Computed values

a-InGaZnO₄ obtained at a quenching rate of 270 K ps⁻¹, O atom (bonded to 2 In and 2 Zn; 3.00 Å from the defect) at an O vacancy holding one H (charge -1; as H on metal; the missing O was bonded to 1 In, 1 Ga and 1 Zn; nearest metals Zn at 1.5 Å, Ga at 2.0 Å, In at 2.8 Å, In at 3.2 Å and Ga at 3.3 Å)
functional: r2SCAN
remark: such values missed their lab check; a learned potential made the glass; it may ionize in a larger cell; metals trap two of the electrons, and in HSE06 such forms are almost never as stable as charge +1
¹⁷O C_Q: -2.32 MHz
η (EFG): 0.77